{"compound": "Mo3Co", "space_group": "Pm-3n", "method": "MACE-MPA-0 (machine-learned potential)", "Hill shear modulus [GPa]": 90.81, "Hill-averaged Young's modulus [GPa]": 243.9, "elastic constant C11 [GPa]": 432.0, "elastic constant C12 [GPa]": 173.0, "elastic constant C44 [GPa]": 71.37, "Poisson's ratio (Hill)": 0.343}
{"compound": "Sc2Zr2CoNiZn2", "space_group": "I4mm, No. 107", "system": "at 4 GPa", "method": "r2SCAN meta-GGA", "lattice constant a [angstrom]": 4.502, "c lattice constant [angstrom]": 13.01, "ρ [g/cm3]": 6.557, "average nearest-neighbour interatomic distance [angstrom]": 2.720, "smallest first-neighbour distance of nickel [angstrom]": 2.700, "d_max from Ni to its first coordination shell [angstrom]": 2.747}
{"compound": "Ta3Mo2", "space_group": "I4/mmm, No. 139", "method": "r2SCAN meta-GGA", "V/N [A^3/atom]": 16.9}
{"compound": "AlRuGa", "space_group": "Cmcm, No. 63", "system": "at the lattice parameters of MgRuGa", "method": "HSEsol", "computed E_g [eV]": 0.00}
{"compound": "CsZnI3", "space_group": "Cmc21", "method": "DFT (PBEsol)", "conduction-band effective mass [m_0]": 0.31}
{"compound": "ZrAs2O6F2", "space_group": "P-3m1, No. 164", "method": "PET-OMAD-S+D3(BJ) (machine-learned potential)", "lowest zone-center optical phonon frequency (negative if imaginary) [cm-1]": -43.71}
{"compound": "Zn2InN", "space_group": "P63/mmc", "method": "rMS-RPBEl", "DOS within ~0.2 eV of E_F [states/eV per atom]": 0.377}
{"compound": "Mg6ZnO7", "space_group": "I4/mmm", "method": "r2SCAN meta-GGA", "mean phonon thermal conductivity κ_ph at a temperature of 300 K [W m⁻¹ K⁻¹]": 23.63, "in-plane (⊥ c) lattice thermal conductivity at room temperature [W m⁻¹ K⁻¹]": 27.84, "isotopically pure lattice thermal conductivity κ_pure at room temperature, averaged over x, y and z [W m⁻¹ K⁻¹]": 24.99}
{"compound": "TiCoAgCu", "space_group": "P4mm, No. 99", "system": "at 8 GPa", "method": "DFT-LDA", "DOS within ~0.2 eV of E_F [states/eV per atom]": 0.869, "avg. Fermi velocity v_F [10⁵ m/s]": 2.296}
{"compound": "Sr3W2O9", "space_group": "R-3m, No. 166", "system": "at the lattice parameters of Ba3W2O9", "method": "PBEsol+D3(BJ)", "computed E_g [eV]": 2.48}
{"compound": "Ba2HgS2Br2", "space_group": "C2/m, No. 12", "method": "mBEEF", "remark": "doubtful", "orientationally averaged effective hole mass (harmonic average) [m_0]": 1.827}
{"compound": "In3P2As", "space_group": "P63mc, No. 186", "method": "GFN1-xTB (tight binding)", "remark": "without LO-TO splitting", "highest optical phonon frequency at Γ [cm-1]": 349}